Computed values

AlGaSb$_2$ [Cm, #8], (010) facet, slab thickness = 11.0 Å / DFT-PBE / computed electronic band gap 0.60 eV